First-principles data

InPd5Ti3 in P4/mmm, no. 123
functional: DFT-r2SCAN
density: 9.14 g/cm^3
decomposition energy ΔEd (compound minus competing phases): 15 meV per atom
cohesive energy of the solid: 4.71 eV/atom
N(EF): 0.78 per eV per atom

GaAl2GeSiAs3 in R3m, (11-20) surface
functional: RPBE
energy of nitrogen adsorption with the revised Perdew–Burke–Ernzerhof (RPBE) functional: 0.60 eV

SiOS in C2, no. 5
functional: DFT-r2SCAN
density: 1.95 g/cm^3
decomposition energy ΔEd (compound minus competing phases): 64 meV per atom
cohesive energy of the solid: 5.31 eV/atom

Ni4W3Ta2 in I4mm, no. 107
functional: DFT-r2SCAN
density: 15.21 g/cm^3
decomposition energy ΔEd (compound minus competing phases): 91 meV per atom
cohesive energy of the solid: 6.64 eV/atom
N(EF): 0.52 per eV per atom

PdNi15Mg8O24 in Cmm2, no. 35, (021) slab
functional: r2SCAN+U
specific surface energy: 2.24 J m⁻²

Co11Nb13Ge12 in Pm, no. 6, compare: mixture
functional: DFT-PBEsol
GGA-PBEsol bandgap Eg: 0.00 eV

Co2SeO6Te in R-3, no. 148
functional: r2SCAN+U+rVV10
magnetic moment: 0.00 μB/atom

Ta25NaTe6Se4 in P4, no. 75
functional: r2SCAN+rVV10
magnetic moment: 0.00 μB/atom

PtIr2K2Ge3 in Cmcm, no. 63, (010) slab
functional: DFT-r2SCAN
E_vac − EF: 1.72 eV

SnHfO4 in Amm2, no. 38
functional: DFT-HSE06
theoretical minimum vertical gap between the valence and conduction bands: 3.25 eV
theoretical E_gap with SO coupling: 3.26 eV

Ti4C3N in R-3m, no. 166
functional: DFT-r2SCAN
V/N: 10.0 A^3/atom

InNi4Mg in F-43m, no. 216, (100) slab
functional: DFT-r2SCAN
remark: on (100), nearest to Ni
Ea(NH3* dissociation, r2SCAN): 0.91 eV
r²SCAN transition state energy for dissociative chemisorption of NH3: -0.06 eV
r2SCAN energy of NH3 fragments coadsorbed on neighboring sites: -1.12 eV